crystal, space group, case, theory, remark, E_f [eV]
LiCdGa2, P2/m, "neutral Ga vacancy (site 2 of 2), 24-atom cell, from the pure elements", GGA-PBE, doubtful: it includes the strain energy of another functional's geometry, 0.39
TaWS4, #187, "neutral V_S (next to 3 Ta), 24-atom cell, chemical potentials of the pure elements", PBE+D3(BJ), -, 3.15
InGaAlP3, #156, "neutral Ga_P (next to 1 Al and 3 Ga), 24-atom cell, chemical potentials of the pure elements", r2SCAN+rVV10, doubtful: it includes the strain energy of another functional's geometry, 2.55
YInGa2O6, R3, "neutral Y-on-In antisite, 40-atom cell, from the pure elements", GGA-PBE, -, -4.58